Compound; Symmetry; Case; Method; Remark; Na 1s XPS chemical shift vs. Na on the Zn site (q = -1) [eV]
zinc-blende ZnS; F-43m; pair made of sodium replacing zinc and sodium replacing zinc, charge 0, atom: Na with 4 S at 2.60 to 2.73 Å, part of the defect; HSE06 ΔSCF on r2SCAN geometries; such values missed their lab check, which had only other elements; 1.46